First-principles data

Crystal & Space group & System & Method & Computed minimum direct band gap [eV] & lab value \\
\hline
MgCd2O3 & P3m1 & - & RPBE & 0.410 & - \\
GeSiO4 & P-421m & (001) surface, 11.2 Å film & PBE & 1.010 & - \\
ScAlO3 & R3c & (11-20) surface, 10.2 Å film & r2SCAN0 & 6.675 & - \\
B1 silver bromide & - & (001) surface plane, 14.6 Å film & PBE & 2.144 & bulk AgBr (phase not stated): smallest direct gap = 4.44 eV (4.2 K, exciton peak plus binding energy, optical absorption) \\